First-principles data

1. clean (111) surface of copper, reaction [C4H10O3P]* + Ru(dmbd)(CO)3 → [C4H10O3P]Ru(dmbd)(CO)2* + CO (Ru(dmbd)(CO)3 = tricarbonyl(2,3-dimethylbutadiene)ruthenium) at a full inhibitor layer of butylphosphonic acid (bound by BuPO3H2 → PC4H10O3* + ½ H2; 5.4 per nm²), less one molecule per cell,, 1.48 nm² cell, gas at 10 Pa: transition-state theory on r2SCAN+rVV10 (remark: not checked against measurements; from a constrained structure, not a true saddle; the reference layer relaxed to a lower form; with estimated vibrations) log10 of the prefactor of the reaction from the adsorbed state in s⁻¹ at 250 °C 11.1, log10 of the rate constant from the adsorbed state in s⁻¹ at 250 °C -22.8
2. regular Hf–O bond near the interface between amorphous InGaZnO4 and amorphous HfO2 on top of it, 2.3 Å into the amorphous HfO2 from interface 1, total charge 0, reaction: Hf-O + H2 → Hf-H + H-O: r2SCAN+rVV10 + transition-state theory with a kT/h prefactor (remark: one path at one site in one model; not checked against measurements) log10 of the zero-point-energy-corrected forward reaction frequency in Hz (s⁻¹) at 125 °C 9.3, log10 of the zero-point-energy-corrected forward reaction frequency in Hz (s⁻¹) at 400 °C 11.0, log10 of the reverse-reaction rate per second with zero-point vibrational energy correction, 125 °C 10.2, log10 of the reverse-reaction rate per second with zero-point vibrational energy correction, 400 °C 11.5
3. tetragonal (P42/nmc) HfO2 with uncompensated vacancies on 6.25% of the O sites, stress-free, Hf32O60 cell: DFT-r2SCAN (remark: the same calculation in r2SCAN+rVV10 missed its lab check; the tetragonal cell is distorted, and is tetragonal only on average) relative energy (polar Pca2_1 phase = 0) 59.8 meV per formula unit
4. clean Si(001)-2×1, band of the As-H stretch of AsH2 bonded to Si (2 modes per cell) at the reacting site after the step AsH3(g) → AsH2* + H* (at the two atoms of one dimer (bare Si and bare Si)), 2.4 nm² cell: rev-vdW-DF2 (remark: the product may have lower forms) mean bond distance of the stretching bonds 1.542 Å